DFT results

1. VZn2Ga [P4/mmm, no. 123]: r2SCAN bulk modulus K 135 GPa